Crystal, Space group, System, Method, Remark, Surface energy per unit area [J m-2]
Zr3GeO, Cmcm, (130) surface, DFT (r2SCAN), -, 1.4
Co₃Ni(0001) surface, "P6₃/mmc, No. 194", -, DFT (r2SCAN), -, 2.4
YBe₃O₃F₃(0001) surface, "R3, No. 146", -, DFT (r2SCAN), -, 0.7
Ta₂VIr₃Ge₃(101) surface, "Imm2, No. 44", -, DFT (r2SCAN), may be polar, 2.1
Li₂MgSiTe₄(100) surface, "I-4, No. 82", -, DFT (r2SCAN), -, 0.4
NiSnO₃(0001) surface, "R3c, No. 161", -, r²SCAN+U, may be polar, 1.9
Cs4VSe4, P42/nmc, (110) surface, DFT (r2SCAN), -, 0.1
Cs₂RbBiTe₃(201) surface, "P2₁3, No. 198", -, r²SCAN+rVV10, -, 0.3
TiMoH₂S₂(001) surface, "Pmc2₁, No. 26", -, r²SCAN+rVV10, -, 0.9
Cu₃₇Ga₉Si₆(01-12) surface, "R3m, No. 160", -, DFT (PBEsol), -, 1.4
YZrNbB6, P6mm, (10-13) surface, DFT (r2SCAN), -, 2.6
CaIn₅Pb₂(112) surface, "P4/mmm, No. 123", -, DFT (r2SCAN), -, 0.4
TiVO₃(0001) surface, "R3c, No. 161", -, r²SCAN+U, may be polar, 1.6
LiAl₂NbN₄(10-2) surface, "P2₁, No. 4", -, DFT (r2SCAN), may be polar, 1.9
NbZn₂(10-13) surface, "P6₃/mmc, No. 194", -, DFT (r2SCAN), -, 2.1
LiAg6Au, P4/mmm, (001) surface, DFT (r2SCAN), -, 0.9
Rb₆CaF₈(511) surface, "Fm-3m, No. 225", -, DFT (r2SCAN), -, 0.3
LiCuSb(11-20) surface, "P-6m2, No. 187", -, DFT (r2SCAN), -, 0.6
Mg₄HgCd₄S₉(11-20) surface, "P3m1, No. 156", -, DFT (r2SCAN), -, 0.5
In₂Ga₂Hf₅O₁₆(001) surface, "C2/m, No. 12", -, DFT (r2SCAN), -, 0.9
TaAu2, Cmcm, (001) surface, r²SCAN+rVV10, -, 1.5
KBa₂PbTi₂Nb₂O₁₂(001) surface, "P-4m2, No. 115", -, DFT (r2SCAN), -, 1.0
RbCuHfS3, Cmcm, (110) surface, DFT (r2SCAN), -, 0.5
Ca₂WO₅(110) surface, "Pna2₁, No. 33", -, r²SCAN+U, -, 0.7
Hf₂Sn₄Ta₂O₁₃(010) surface, "C222₁, No. 20", -, DFT (r2SCAN), perhaps lowered by a distortion, 0.9
La₂W₂O₉(111) surface, "I2₁3, No. 199", -, DFT (r2SCAN), -, 0.8
MgCo₂O₄(111) surface, "P2/m, No. 10", spin polarization neglected, DFT (r2SCAN), -, 1.3
Cs2Au3, Immm, (100) surface, r²SCAN+rVV10, -, 0.3
ZrNb₅(10-12) surface, "P-3m1, No. 164", -, r²SCAN+rVV10, -, 2.3
CoSbTe(210) surface, "P2₁3, No. 198", spin polarization neglected, DFT (r2SCAN), -, 1.1
Ba6Mg12Bi11Sb, P31m, (11-23) surface, DFT (r2SCAN), -, 0.5
Tl₂SiTe₄(100) surface, "P2₁/c, No. 14", -, r²SCAN+rVV10, -, 0.2